- GaN in the flat-layer P6_3/mmc-type hexagonal structure (planarity imposed), with Mg on 16.7% and Si on 16.7% of cation sites, lattice-matched in plane to wurtzite (0001), biaxially strained by -2%, one SQS supercell (Ga32Mg8Si8N48): r2SCAN+rVV10 effective coordination number of Ga 3.2, mean bond length of Ga 1.834 Å, effective coordination number of Mg 3.6, mean bond length of Mg 1.957 Å, effective coordination number of Si 3.3, mean bond length of Si 1.696 Å
- zinc blende GaN co-doped with 12.5% Li and 12.5% P on the cation sites, zero stress, one Ga36Li6P6N48 special quasirandom structure (SQS): r2SCAN+rVV10 effective coordination number of Ga 3.8, mean bond length of Ga 1.927 Å, effective coordination number of P 3.7, mean bond length of P 1.670 Å, effective coordination number of Li 3.8, mean bond length of Li 1.993 Å